{"compound": "reduced-density amorphous InGaZnO₄ (ρ = 5.24 g cm⁻³)", "system": "Zn atom (bonded to 4 O at 1.86 to 2.38 Å), undefected host, quenched structure no. 3", "method": "LAK on r2SCAN geometries", "remark": "such values missed their lab check; a learned potential made the glass", "quadrupole coupling C_Q of ⁶⁷Zn [MHz]": 43.1}